Calculated properties

Formula; Symmetry; System; Method; Remark; Result
Si4O5N2 on Si(001); -; "N atom (bonded to 3 Si at 1.71 to 1.75 Å; 2.2 Å from the defect's centre; 0.3 Å into the amorphous Si4O5N2 from the interface) at interstitial H (charge -1; 1.9 Å into the Si from the interface) in a stack"; r2SCAN ΔSCF on HSE06 geometries; "atoms' shifts narrowly missed their lab check; one small model of the interface"; N 1s core-level shift with respect to the mean binding energy in the interior of a-Si₄O₅N₂ without the defect -1.83 eV
wurtzite GaN; P6₃mc, No. 186; O(N)-V(Ga), charge -2, atom: N with 3 Ga at 1.85 Å, 2.1 Å from the defect; PBEsol ΔSCF on r2SCAN geometries; such values missed their lab check; N 1s core-level binding energy shift from the defect-free crystal -2.12 eV
(101) face of alpha-cristobalite SiO₂ carrying 4.9 hydroxyls per square nanometre as single silanols; -; "N atom (in a molecule with no bond to the surface; bonded to H, C and N; donating an H bond to O) of intact adsorbed 1,2,4-triazole, coverage 0.61 per nm²"; PBEsol ΔSCF on r2SCAN+rVV10 geometries; not checked against measurements; core-level N 1s binding-energy shift (relative to N bonded to H, C and N in gaseous triazole) -0.11 eV
pristine p(2×2)-reconstructed Si(100) with buckled dimers; -; "N atom (bonded to 2 C and Zr, and to Si of the surface; one of 2 alike) of intact adsorbed Zr(NMe2)4, coverage 0.85 per nm²"; PBEsol ΔSCF on r2SCAN+rVV10 geometries; not checked against measurements; N 1s BE shift vs. N bonded to 2 C and Zr in TDMAZ vapor 1.27 eV
beta-Si₃N₄; -; V(Si), charge -2, on the N site with 3 Si at 1.73 Å, atom: N with 1 N at 1.52 Å and 2 Si at 1.72 to 1.77 Å, part of the defect; HSE06 ΔSCF on r2SCAN geometries; such values missed their lab check; N 1s BE shift referenced to the mean over N sites in the pristine host 0.21 eV
bare α-Al2O3(0001); -; "N atom (in C6H16NSi; bonded to 2 C and Si, and to Al of the surface) of reacted SiH3(NiPr2) (split into C6H16NSi (on Al and O) and H (on Al)), coverage 0.73 per nm²"; r2SCAN ΔSCF on r2SCAN+rVV10 geometries; "not checked against measurements; other products may be lower"; "N 1s core-electron binding energy shift (ΔCEBE) relative to N attached to 2 C and Si in an isolated SiH₃(NiPr₂) molecule 0.93 eV; initial-state part of the N 1s shift (relative to N bonded to 2 C and Si in gaseous SiH3(NiPr2)) 2.03 eV; final-state (screening) part of the N 1s shift (relative to N bonded to 2 C and Si in gaseous SiH3(NiPr2)) -1.10 eV"
clean RuAl(110) slab; -; "N atom (bonded to 2 C and Zr; N-C 1.43 Å, N-Zr 2.08 Å) of intact adsorbed Zr(NMe2)4, coverage 1.00 per nm²"; RPBE ΔSCF on r2SCAN+rVV10 geometries; not checked against measurements; N 1s CLS vs. N bonded to 2 C and Zr in gaseous tetrakis(dimethylamido)zirconium(IV), aligned to the vacuum level by adding the adsorbate-free slab's work function -0.17 eV
monoclinic ZrO₂; -; N(O)-Hᵢ, charge +2, on the O site with 3 Zr at 2.05 to 2.16 Å, atom: N with 1 H at 1.02 Å, 1 O at 1.48 Å and 2 Zr at 2.18 to 2.30 Å, part of the defect; PBEsol ΔSCF on r2SCAN geometries; such values missed their lab check; N 1s XPS chemical shift vs. N on the O site (q = -1) 4.20 eV
TiN(111)/Hf₀.₅Zr₀.₅O₂ (orthorhombic)/TiN(111) + 5.6 O/nm²; -; "N atom (bonded to 6 Ti at 2.04 to 2.10 Å; 3.0 Å from the defect's centre; 1.1 Å into the electrode from the electrode's outer plane that the polarization points towards) at O on N's site (1.1 Å into the electrode from the electrode's outer plane that the polarization points towards) in a stack"; r2SCAN ΔSCF; "atoms' shifts narrowly missed their lab check; one small model of the interface; the oxide has a head-to-head domain wall"; change in the same atom's N 1s binding energy on introducing the defect 0.20 eV
0.25 ML O(hcp)/Ru(0001)-(2×2); -; N atom (bonded to N and O) of intact adsorbed N2O, coverage 0.99 per nm²; r2SCAN ΔSCF on r2SCAN+rVV10 geometries; "not checked against measurements; at best metastable, as a reacted form is lower"; "core-level N 1s binding-energy shift (relative to N bonded to N and O in gaseous N2O, after adding the adsorbate-free surface's work function) -4.54 eV; initial-state part of the N 1s shift (relative to N bonded to N and O in gaseous N2O, after adding the adsorbate-free surface's work function) 0.68 eV; final-state (screening) part of the N 1s shift (relative to N bonded to N and O in gaseous N2O, after adding the adsorbate-free surface's work function) -5.22 eV"
Si₃N₄ on polar Al₀.₂₅Ga₀.₇₅N surfaces; -; "N atom (bonded to 1 H at 1.01 Å and 2 Si at 1.68 to 1.72 Å; 3.6 Å from the defect's centre; 3.2 Å into the amorphous Si3N4 from the interface at the metal face (0001) of Al0.25Ga0.75N) at an N vacancy (charge +1; 3.4 Å into the amorphous Si3N4 from the interface at the metal face (0001) of Al0.25Ga0.75N) in a stack"; HSE06 ΔSCF; "atoms' shifts narrowly missed their lab check; one small model of the interface"; change in the same atom's N 1s binding energy on introducing the defect 0.31 eV
SiO2 on the polar faces of GaN; -; "N atom (bonded to 1 H at 1.00 Å and 3 Ga at 1.95 to 1.96 Å; bonded to the added H; 6.2 Å into the GaN from the interface at the N face (000-1) of GaN) at interstitial H (charge +1; 5.2 Å into the GaN from the interface at the N face (000-1) of GaN) in a stack"; r2SCAN ΔSCF on HSE06 geometries; "atoms' shifts narrowly missed their lab check; one small model of the interface"; change in the same atom's N 1s binding energy on introducing the defect 1.20 eV